| crystal | symmetry | experimental value | method | shear modulus [GPa] | tensile modulus [GPa] |
|---|---|---|---|---|---|
| MnFe4B2P | #140 | - | r²SCAN | 122 | 302 |
| Sc4SeS2 | #166 | - | r²SCAN | 47 | 119 |
| Co12Pt17 | I-43m | - | r²SCAN | 58 | 160 |
| dimagnesium silicide (Mg2Si) | #225 | shear modulus = 47.6 GPa (Voigt average from measured stiffnesses), Young's modulus = 120 GPa (antifluorite) | GGA-PBEsol | 47 | 110 |
| Cu16Fe8GeSi7Se32 | #5 | - | r²SCAN | 29 | 76 |
| AlB2-type titanium diboride | #191 | shear modulus = 259 GPa (ceramic, extrapolated to zero porosity), Young's modulus = 540 GPa (C32 hexagonal) | r²SCAN | 266 | 596 |
| NbV3O8 | #10 | - | r2SCAN+U | 108 | 277 |
| InGa2AlO6 | #2 | - | r2SCAN+rVV10 | 78 | 203 |
| Sc3Fe8Al | #160 | - | r²SCAN | 70 | 176 |
| Nb2S | #129 | - | r²SCAN | 51 | 124 |
| PtZnGe | F-43m | - | r²SCAN | 16 | 47 |
| Ba5SrLa2Fe4O15 | #9 | - | r2SCAN+U | 46 | 119 |